DFT results

Ag2HgSCl2 in Cmc21 / r²SCAN+rVV10 shifted to the HSE06 gap / index of refraction for a-polarized light (589 nm): 2.26 / real part of the refractive index for E ∥ b at 589 nm: 2.30 / c-axis refractive index at 589 nm: 2.28
GaAlTeS in P3m1 / r²SCAN shifted to the HSE06 gap with spin–orbit coupling / no(589 nm): 3.01 / c-axis refractive index at 589 nm: 2.88